DFT results

## delafossite-type NdCuO2
DFT (r2SCAN) results
frequency ω of the strongest infrared-active mode: 296 cm-1
band strength A of the most intense IR absorption: 1267 km/mol
total IR intensity: 2184 km/mol
highest LO frequency of the IR-active modes: 710 cm-1

## LBO (lithium triborate) (Pna2_1, #33)
DFT (r2SCAN) results
highest LO frequency of the IR-active modes: 1568 cm-1